Calculated properties

When the reaction Si2H6* → 2 SiH3* on Si-terminated PtSi(011) (axes b < a < c) precovered with 17.7 Pt per nm² (in-plane cell area 1.58 nm²) is calculated with harmonic transition-state theory on RPBE//rev-vdW-DF2 (remark: a bond is so stretched that an adsorbate may be little more than its pieces; only an estimate, as no saddle converged; may be too fast, as any rise to the separated fragments isn't counted; a reactant or product has no intact minimum), the log10 of the backward rate constant in s⁻¹ (300 °C, per site at unit coverages) is -14.6.
When the NH₂/TaC(100) adsorption system with a bare substrate (molecular adsorption, coverage 0.78 nm⁻²) is calculated with RPBE (remark: the same calculation in r2SCAN+rVV10 missed its lab check), the adsorption energy (negative if bound) is -2.67 eV.
We ran TASK on r2SCAN geometries on F-43m InSb containing 4.5×10²⁰ cm⁻³ of Ca_In defects (3.12% of In sites) (neutral dopants in a periodic supercell, lattice constants fixed at the undoped r2SCAN+rVV10 values, without SOC) (remark: not checked against measurements) and found that its Fermi level below the valence band edge (undoped host with as many holes in rigid bands) is 0.210 eV and its density of states at the Fermi level (undoped host with as many holes in rigid bands) is 3.4e+21 per eV per cm³.
When Ni(dmap) adsorbed on Al/Ni-terminated NiAl(110) precovered with 5.3 Al(CH3) per nm² (0.94 nm² cell, dmap: 1-dimethylamino-2-propoxide) is calculated with RPBE//rev-vdW-DF2 (remark: the same calculation in rev-vdW-DF2 missed its lab check on clean surfaces), the formation energy (against Ni(s), CH4(g), H2O(g), NH3(g) and H2(g)) is 7.56 eV and the change in adsorption energy from the clean surface (positive if weaker) is 1.90 eV.
We ran PBEsol on halite-structure MgO with 1 Ga plus 1 Li on the Mg sublattice, 16 formula units per cell (lowest-energy configuration found, relaxed to zero stress, space group I4/mmm) (remark: not checked against measurements) and found that its lowest zone-center optical phonon (32-atom cell, no LO-TO splitting) is 193 cm-1 and its highest zone-center optical phonon (32-atom cell, no LO-TO splitting) is 590 cm-1.
When the reaction Se-Se + H2 → Se-H + H-Se of one molecule with one Se-Se bond in As₂Se₃ (amorphous) (representative 2.36 Å Se–Se bond, attacked Se with 1 Se + 1 As neighbours, leaving Se with 1 Se + 1 As at 108° to the bond) is calculated with PBE0-D3(BJ) on r2SCAN+rVV10 geometries (remark: not checked against measurements; a learned potential made the glass), the energy of the molecule beside the bond before it reacts (relative to the free gas and the empty glass) is 0.38 eV.
We ran HSE06 on r2SCAN+rVV10 geometries on Sn-doped polar orthorhombic ZrO₂ (Pca2₁) with Sn on 6.25% of cation sites ((001) film with εxx = εyy = 0% in the film plane, one Zr₃₀Sn₂O₆₄ SQS supercell, all polar units switched together via the tetragonal phase) (remark: not checked against measurements) and found that its switching barrier is 40.9 meV per formula unit.
We ran r2SCAN+rVV10//rev-vdW-DF2 on adsorbed SiCl₄ on the Ni-terminated δ-phase Ni₂Si(100) slab (lattice parameters b < a < c) with a preadsorbed Si coverage of 13.4 nm⁻² (in-plane cell area 1.05 nm²) (remark: the same calculation in rev-vdW-DF2 missed its lab check on clean surfaces) and found that its adsorption energy (negative if bound) is -0.45 eV.